First-principles data

Within r2SCAN, YSc$_2$Al$_3$N$_6$ [P2/m, #10] (remark: doubtful: the cell and its end members may not have kept one structure) is found to have an YSc$_5$N$_6$–YAl$_5$N$_6$ mixing energy (P2/m endmembers as reference) of 164.7 meV per atom.